crystal; symmetry; method; ER of the wire-grid polarizer (WGP) at 248 nm [dB]; wire-grid transmittance T at λ = 248 nm [%]
monoclinic Cs8Mg3Zn9Te16; P2; Meep, on r2SCAN with the gap of HSE06; 55.0; 40
ScHfIrPtSb2; R3m; Meep, on r2SCAN+rVV10 with the gap of HSE06; 42.1; 40
monoclinic CuO; C2/c; Meep, on r2SCAN+U with the gap of HSE06; 20.6; 52
tetragonal scheelite BiVO4; -; Meep, on r2SCAN+U with the gap of HSE06; 29.4; 43